1. RhW [Pmma, no. 51]: r2SCAN K_0 314 GPa